Sr₂LiNS in P4/mmm
functional: MN12-SX
computed lowest direct bandgap: 1.290 eV

Zn₂Au₂Ba₃As₄ in P3̄m1, uniaxial strain ε = +1.5% along [11̄00]
functional: DFT-HSE06
computed lowest direct bandgap: 0.165 eV
energy relative to the unstrained structure: 1.978 meV per atom
σ (uniaxial, tension positive): 1.491 GPa

InNbO4 in Pnc2
functional: DD-r2SCANH
computed lowest direct bandgap: 5.667 eV

TlNaSe₂ in R3̄m, in the NaTlS₂ lattice
functional: N12-SX
computed lowest direct bandgap: 0.953 eV